Computed values

Task: estimate the PBEsol result for a neutral Y vacancy in YCoSi (P4/nmm) (24-atom cell).
Answer: density of states within about 0.4 eV of the Fermi level 0.782 states/eV per atom

Task: estimate the LDA result for Ni substituting for Zn in SrCa2Zn2 (I4/mmm) (25% Ni).
Answer: density of states within about 0.4 eV of the Fermi level 0.908 states/eV per atom

Task: estimate the r2SCAN result for the (0 0 1) face of NaCl-type CeSb (t_film = 12.5 Å).
Answer: density of states within about 0.2 eV of the Fermi level 0.948 states/eV per atom, spin polarisation near the Fermi level 95.33 % and largest spin moment on one atom 0.997 μB

Q: What does LDA give for a slab model of the (010) surface of TlF (thickness ≈ 9 Å, In substituted for the outermost Tl)?
A: The electron affinity is 3.53 eV.

Q: What does r2SCAN+SOC give for Ti2Sn (P63/mmc) (remark: doubtful: the average over energy may be far from the value at the Fermi level itself, and can even change the other way)?
A: The density of states within about 0.4 eV of the Fermi level is 0.775 states/eV per atom.

Q: What does PBEsol give for Zn2AgCu3Sr4 (Cm)?
A: The bulk modulus is 38 GPa.

Q: What does r2SCAN give for a slab model of the (11-20) surface of Cu2MgSe2 (approximately 8 Å thick, indexed in the unit cell of the ordered structure)?
A: The ionization potential is 5.03 eV.

Task: estimate the PBEsol result for the (1 0 0) face of ordered Ta0.875Nb0.125 (I4/mmm) (t_film = 9.3 Å).
Answer: surface energy 2.56 J/m²

Q: What does PBEsol+D3(BJ) give for the Mg_Au^{0} defect (3-fold site) in AuMgP (P3m1) (supercell size: 24 atoms, reference: pure elements) (remark: doubtful: it includes the strain energy of another functional's geometry)?
A: The defect formation energy is -0.66 eV.

Q: What does PBEsol give for the Ti_Zr^{0} defect (site 2 of 2) in NbTi3Zr2N6 (Pmm2) (supercell size: 48 atoms, reference: pure elements)?
A: The defect formation energy is -0.13 eV.

Q: What does PET-OMat-S (machine-learned potential) give for the V_N^{0} defect in wurtzite InN (36-atom cell, In-rich growth conditions)?
A: The defect formation energy is 1.11 eV.

Q: What does PBEsol give for ZrNiGeAs (P4/nmm)?
A: The density of states within about 0.2 eV of the Fermi level is 0.805 states/eV per atom, the shear modulus (Hill average) is 83.91 GPa, the Young's modulus (Hill average) is 210.5 GPa, the elastic constant C11 is 245.0 GPa, the elastic constant C12 is 87.41 GPa and the elastic constant C13 is 102.7 GPa.